Within DFT (PBE), Cd$_{2}$P$_{3}$I in C2/c, no. 15 is found to have a density of 4.98 g/cm³, an energy above competing phases of 25 meV/atom and a cohesive energy of 2.45 eV/atom. Within r2SCAN+rVV10, rubidium sodium indium telluride (RbNaIn$_{2}$Te$_{4}$) in R-3m, no. 166 is found to have a density of 5.42 g/cm³, an energy above competing phases of 83 meV/atom and a cohesive energy of 2.87 eV/atom.